1. clean W(110) surface, Mo(CO)6 adsorbed on a full inhibitor layer of ethanethiol (bound by EtSH → C2H5S* + ½ H2; 6.1 per nm²), 1.48 nm² slab cell, gas phase at 10 Pa: transition-state theory on rev-vdW-DF2//r2SCAN+rVV10 (remark: not checked against measurements; with estimated vibrations) log10 of the equilibrium fractional coverage by the intact molecule at 250 °C, ignoring reactions -10.9
2. AlN(0001) with 0.75 ML NH2 + 0.25 ML NH3 on the surface Al atoms, bis(cyclopentadienyl)dihydridomolybdenum adsorbed, 1.00 nm² slab cell, gas phase at 10 Pa: transition-state theory on r2SCAN+rVV10 (remark: not checked against measurements; the polar slab has an unscreened field) log10 of the equilibrium fractional coverage by the intact molecule at 250 °C, ignoring reactions -7.1